{"compound": "Y2Sc5InN8", "space_group": "R3m", "system": "neutral N vacancy (site 6 of 8), 48-atom cell, from the pure elements", "method": "DFT-PBEsol", "remark": "doubtful", "formation energy E_f [eV]": 1.71}
{"compound": "Pd7Ca", "space_group": "Fm-3m, No. 225", "system": "neutral palladium-site vacancy (next to 2 Ca and 10 Pd), supercell size: 32 atoms, chemical potential limit: Pd-rich", "method": "optB86b-vdW", "remark": "doubtful: it includes the strain energy of another functional's geometry", "formation energy E_f [eV]": 1.21}